crystal & symmetry & method & remark & result \\
\hline
cubic Fe4As & P-43m & AM05 & doubtful: it includes the strain energy of another functional's geometry & formation energy per atom 0.82 eV atom⁻¹ \\
monoclinic IrPdNi2Si4 & Pm & LDA (VWN) & - & density of states N(E) averaged over approximately E_F ± 0.2 eV 0.278 states/eV per atom \\